Calculated properties

crystal; symmetry; system; theory; remark; result
Mn₂IrGe; P4/mmm, no. 123; -; WC; doubtful: the result may owe much to the strain of another method's geometry; "density of states within about 0.2 eV of the Fermi energy 0.699 states/eV per atom; average electron speed at the Fermi level 2.665 10⁵ m/s; spin polarisation near the Fermi level -23.00 %; highest spin moment of any atom 2.652 Bohr magnetons"
ZrRu₃O₈; Immm, no. 71; -; DFT-r2SCAN; -; ΔEf -1.7 eV/atom
Ag₄TeS₇; P1, no. 1; biaxially strained by +3.6% in the (001) plane, cell otherwise fixed; DFT (LDA); -; calculated band gap Eg 1.2 eV
In7Sn2; P-31m; -0.8% biaxial strain in the (11-20) plane; DFT-PBEsol; -; mean atomic volume 26 Å³/atom